Computed values

clean RuAl(110), surface Ru atom (bonded to 6 Al and 4 Ru, and to N of the adsorbate; 0.2 Å above the adsorbate-free surface's top heavy atom) beside intact adsorbed MeNH2, surface concentration Γ = 1.00 nm⁻²; RPBE ΔSCF on r2SCAN+rVV10 geometries (remark: its lab check passed, but had no case like this); XPS chemical shift of Ru 3d5/2 from the substrate component: 0.21 eV
alpha-Al2O3, Cr replacing Al (CrAl), spin magnetic moments of 1 and 2 μB in charge states +2 and +1, respectively; HSE06 + one-dimensional multiphonon theory (remark: such values missed their lab check badly, and real capture can be far faster); σp (direct multiphonon, 300 K, q = +1): 2.9e-22 cm²; σp (direct multiphonon, 150 K, q = +1): 1.3e-23 cm²; σp (direct multiphonon, 450 K, q = +1): 2.1e-21 cm²; direct multiphonon hole capture coefficient at 300 K for the defect in charge state +1: 2.3e-15 cm³/s; local Arrhenius activation energy of the cross-section for capturing a hole at charge +1, near 300 K: 0.13 eV
beta-Si3N4 (space group P6_3/m), Mn replacing Si (MnSi), lowest-energy structure taken separately for each charge; HSE (remark: the supercell may bias an open shell's anisotropy; not checked against measurements); dE_f/dε_∥ ((001) biaxial strain, tension positive, charge state -1, EF = E_VBM): -153 meV/%; dE_f/dε for uniaxial stress ∥ [100] (ε > 0 in tension, q = -1, EF = E_VBM, min. over orientations): -79 meV/%; maximum strain derivative of the defect formation energy over orientations, uniaxial tension along [100], charge state -1, Fermi level at the VBM: 8 meV/%
h-BN on monolayer WSe2, mean line of the regular N atoms inside the h-BN in a stack; PBEsol ΔSCF on HSE06+D3(BJ) geometries (remark: one small model of the interface); core-level N 1s binding energy (from the valence band maximum of monolayer WSe2, calibrated to one measured line): 397.77 eV
bare Cu(111), C atom (in CH3; bonded to 3 H, and to 3 Cu of the surface) of reacted (3-dimethylaminopropyl)dimethylindium (split into C6H15InN (on Cu) and CH3 (on Cu)), coverage 1.14 per nm²; r2SCAN+rVV10 (remark: other products may be lower); d_C-H: 1.10 angstrom; shortest adsorbate–surface C–Cu distance: 2.19 angstrom; distance from C to the farthest surface Cu atom bonded to it: 2.24 angstrom; height z (z = 0 at the top heavy atom of the adsorbate-free surface): 1.7 angstrom
a rearranged form of bare β-Ga2O3(010), after replacing 5.1 O per nm² by 2 Cl each, 1.37 nm² cell; HSE06//r2SCAN+rVV10 (remark: a rebuilt layer, which a real surface needn't reach); valence-band maximum (VBM) of the upper half-slab on the absolute vacuum scale: -8.78 eV; LUMO level of the upper half of the slab relative to vacuum: -4.07 eV
monoclinic indium gallium zinc oxide (InGaZnO4) (space group P2/m), Li–Si defect pair (LiZn–SiGa), cations ordered, energetically most favourable configuration at each charge; DD-r2SCAN (remark: not checked against measurements); transition level ε(+1/0) measured from the VBM: 1.03 eV; pressure coefficient of ε(+1/0) − EV: -22 meV/GPa; pressure coefficient of the depth of the (+1/0) charge transition level below the conduction band edge: 45 meV/GPa
reaction Ru(tmm)(CO)3(g) + 4 SiH2I2(g) → RuSi(s) + SiI4(g) + 2 C2H4(g) + 2 SiI2(g) + 3 CO(g) + 3 H2(g), tmm: trimethylenemethane; optB88-vdW//rev-vdW-DF2 (remark: this method missed its lab check, putting depositions too far uphill); ΔEel for the reaction: 3.92 eV; ΔG at 200 °C with each gas at 1 bar: -0.26 eV; ΔG at 300 °C with each gas at 1 bar: -1.07 eV; ΔG at 400 °C with each gas at 1 bar: -1.87 eV
wurtzite InN (space group P63mc), B on N's site; HSE06 + a hydrogenic model with r2SCAN's band mass (remark: an unsure finite-size correction; this method missed its lab check); transition level ε(+2/+1) measured from the VBM: 0.66 eV; transition level ε(+2/+1) measured down from the CBM: 0.02 eV; transition level ε(+1/0) measured from the VBM: 0.68 eV; transition level ε(+1/0) measured down from the CBM: 0.00 eV
gas-phase ion-pair formation e⁻ + SnMe4 → SnMe3⁺ + CH3⁻ + e⁻; r2SCAN-D4//ωB97X-D3(BJ) (remark: not checked against measurements); thermochemical reaction threshold ΔE(0 K): 9.23 eV
Si–Ge bond cleavage in Si(GeH3)(OH)2-GeH3 (SiGe cluster model) by HF with HCl in aqueous solution, associative alternative to the most favorable pathway found, 1 M etchant as a preformed complex, 3 added explicit waters; ωB97M-V/C-PCM//B3LYP-D4 (remark: this method missed its lab check; ωB97M-V's barriers for Ge and SiGe are far above those from measured etch rates); free energy of activation ΔG_act (25 °C, max. rise from reactants or any prior minimum): 93.3 kJ mol⁻¹
mono-H-terminated Si(100)-(2×1) (one H bonded to each dimer atom), etch step (*Si)2Si(OH)2 + H2O(g) + H2O(g) → (*Si)Si(OH)3 + *SiH + H2O(g) (H2O breaking the Si-Si back bond, with a second H2O as the proton's relay; once the site has reacted with 1 H2O), 1.18 nm² slab cell; RPBE//r2SCAN+rVV10 (remark: not checked against measurements); initial-state coadsorption energy E_coads for both molecules (negative values indicate binding): -0.42 eV; reaction energy from the separated reactants to the separated products: -0.29 eV; ΔE_rxn (separated reactants → adsorbed products, before desorption): -0.21 eV; desorption energy of the gaseous reaction product: -0.08 eV
an isolated pair of neutral H and Ba atoms, lowest electronic state found, relative to the separate atoms; scalar-relativistic MP2 (remark: not checked against measurements); energy relative to the separated atoms at R = 1.5 Å: 1.109 eV; energy relative to the separated atoms at R = 1.6 Å: 0.136 eV; energy relative to the separated atoms at R = 1.8 Å: -1.063 eV
α-quartz SiO2 (space group P3221), Hf on Si's site next to interstitial O, charge -2, atom: Hf with 5 O at 1.96 to 2.07 Å, part of the defect; HSE06 ΔSCF on r2SCAN geometries (remark: such values missed their lab check, which had only other elements; the frozen core may make Hf's shifts 10 to 20% too large); Hf 4f XPS chemical shift vs. Hf on the Si site (q = 0): -2.37 eV
gas-phase silylation Nb((CH3)3CN)(N(CH3)2)3 + Si2H6 → Nb((CH3)3CN)(N(CH3)2)2(SiH3) + SiH3N(CH3)2; ωB97M-V//ωB97X-D3(BJ) (remark: not checked against measurements); activation enthalpy at 298 K relative to the separated reactants on the singlet surface: 46.1 kJ mol⁻¹
hydroxylated bixbyite Y2O3(111), with 3.1 bridging OH per nm²; PBEsol ΔSCF on r2SCAN+rVV10 geometries (remark: its lab check passed, but had no case like this); EB(O 1s) (interior site ~4 Å deep, E_vac = 0, calibrated to one experimental line): 533.15 eV
isolated system of one neutral beryllium atom and one neutral scandium atom, lowest-energy state found, with respect to the isolated atoms; scalar-relativistic Hartree-Fock (remark: not checked against measurements); energy relative to the separated atoms at R = 0.07 Å: 10730.2 eV; energy relative to the separated atoms at R = 0.1 Å: 6357.4 eV; energy relative to the separated atoms at R = 0.125 Å: 4486.4 eV; energy relative to the separated atoms at R = 0.15 Å: 3333.6 eV; energy relative to the separated atoms at R = 0.2 Å: 2018.7 eV; energy relative to the separated atoms at R = 0.25 Å: 1300.7 eV
gas-phase DI channel e⁻ + YCl2Br → 2e⁻ + YCl2⁺ + Br; ωB97M-V//ωB97X-D3(BJ) (remark: not checked against measurements); thermochemical reaction threshold ΔE(0 K): 11.17 eV
Ga dangling bond (backed by three N) with added H near the interface of SiO2 on the polar faces of GaN, distance from interface 1 0.7 Å, within GaN, (0001) Ga-face in contact with SiO2; HISS (remark: one site in one model; shallow levels aren't counted; a lower structure may be missing; the passivant doesn't stay bonded at the defect; the defect moves or rebonds away from this site; its depth differs with its charge); preferred charge state in the p-type limit (Fermi level at the GaN VBM): 2 e; q (EF at GaN CBM): 0.00 e
fcc Rh(110) with one adsorbed O atom per cell, 123 Å² surface cell; r²SCAN (remark: not checked against measurements); k∥-conserving fraction of electron reflection: 0.78; interband reflection fraction for electrons: 0.32
Pca2₁ HfO2 with 6.25% Sc on cation sites, compensated by vacancies on 1.56% of O sites, σ = 0, single SQS configuration, Hf30Sc2O63; r²SCAN (remark: not checked against measurements); lattice parameter a: 5.240 angstrom; b-axis length: 5.030 angstrom; c-axis lattice parameter: 5.071 angstrom
A15 Mo3Al; HSE (remark: not checked against measurements); ρ₀λ product (constant mean free path approximation): 14.2 ×10⁻¹⁶ Ω m²
otherwise H-covered 4H-SiC(0001) with bilayer steps, reaction SiHCl(g) → SiHCl* (addition to dangling bonds; one Si atom bonds to the bare site) at a bare C atom at a step's edge, a neighbouring C bears H, 2.62 nm² cell; RPBE//r2SCAN+rVV10 (remark: not checked against measurements); energy of the product relative to the separated reactants: -1.57 eV
HfO2(-111) (monoclinic, fluorinated, 18.3 F/nm²), one impact of a neutral 35 eV Ar atom, projectile launched perpendicular to the surface, aimed to miss fluorine at height 1.0 Å by 1.14 Å and hafnium at depth 0.5 Å by 1.30 Å, 0 K substrate, negative depths lie above the highest host atom; r2SCAN molecular dynamics (remark: one trajectory, not a mean); slab kinetic energy at 1 fs: 0.00 eV; slab kinetic energy at 6 fs: 0.00 eV; slab kinetic energy at 11 fs: 0.03 eV; slab kinetic energy at 16.3 fs: 1.10 eV; slab kinetic energy at 18.5 fs: 2.98 eV; slab kinetic energy at 22.2 fs: 6.84 eV
•N=Si2 center near the interface of Si3N4 on Si(001), 0.5 Å into the amorphous Si3N4 from interface 2, total charge 0, reaction: N• + H2 → N-H + H; RPBE + transition-state theory with a kT/h prefactor (remark: one path at one site in one model; the released atom ends up bonded, not free; a carrier stays in the bands, so the reacting atoms have another charge; not checked against measurements); log10 of the zero-point-energy-corrected forward reaction frequency in Hz (s⁻¹) at 125 °C: 10.2; log10 of the zero-point-energy-corrected forward reaction frequency in Hz (s⁻¹) at 400 °C: 11.6; log10(k_reverse [s⁻¹]) at 125 °C, incl. ZPE: -3.6; log10(k_reverse [s⁻¹]) at 400 °C, incl. ZPE: 3.4
Sn at the Cu(111)/TaN(0001) coincidence interface with Ta-terminated WC-type TaN, on the most open Cu position, 1 solute per 0.66 nm², 4:3 surface-cell ratio, 30° in-plane rotation, TaN under -0.6% and -0.6% strain; r²SCAN (remark: not checked against measurements; an idealized interface, with no sites tried inside the TaN); segregation energy ΔE_seg from a bulk Cu substitutional site (negative if bound): -0.08 eV
gas-phase ion-pair dissociation e⁻ + HfFCl2 → HfCl2⁺ + F⁻ + e⁻; CCSD(T)//ωB97X-D3(BJ) (remark: not checked against measurements); thermochemical reaction threshold ΔE(0 K): 11.01 eV
tetragonal hafnium vanadium hydride (HfV2H4) (space group I4_1/a), geometry optimized at the r²SCAN level; PBEsol + Boltzmann transport with a constant mean free path (remark: not checked against measurements); orbital magnetoresistance with the field perpendicular to the current (three-axis average, field × mean free path = 100 T nm): 1.5 %; orbital magnetoresistance with the field perpendicular to the current (three-axis average, field × mean free path = 1000 T nm): 42 %; orbital magnetoresistance with field parallel to current (average of three axes, B times mean free path = 100 T nm): 0.97 %; orbital magnetoresistance with field parallel to current (average of three axes, B times mean free path = 1000 T nm): 19 %
gaseous Pd(allyl)2, name: bis(allyl)palladium; B2GP-PLYP-D3(BJ)//ωB97X-D3(BJ) (remark: not checked against measurements; spin-contaminated); ionization energy without geometry relaxation: 7.84 eV; first adiabatic ionization energy: 7.51 eV
orthorhombic titanium silicide (TiSi2) (space group Cmcm), vacancy-mediated Ti self-diffusion jump, d = 3.31 Å, Δ(x, y, z) = (0, -0.21, 0.5) in fractional coordinates; PBEsol + a wind-force scattering model (remark: the same calculation in r2SCAN missed its lab check; its sign is often wrong in transition metals); electromigration wind-force coefficient K, Z*_wind × ρ, with j parallel to the jump vector (negative = force in the direction of electron flow): 291 μΩ cm
Al/Ir-terminated IrAl(110) with adsorbed CH3CH(CH3)CH3; r2SCAN+rVV10//rev-vdW-DF2 (remark: the same calculation in rev-vdW-DF2 missed its lab check); E_ads (negative if bound): -0.58 eV; formation energy ΔEf with respect to gaseous CH4 and H2: 1.58 eV
H-passivated Si(001)-2×1, except at the reaction site, with a single subsurface As atom just below that site, reaction SiH2Cl2(g) → SiH2Cl* + Cl* (dissociative adsorption) at the two atoms of one dimer (bare Si and bare Si), in-plane supercell area 2.36 nm²; r2SCAN+rVV10 (remark: this method missed its lab check on barriers; a barrierless path may exist); forward reaction barrier from the adsorbed state: 0.27 eV; ETS − E(separated reactants): -0.10 eV; barrier for the reverse reaction: 1.42 eV; overall activation energy, largest rise from any state to a later one: 0.27 eV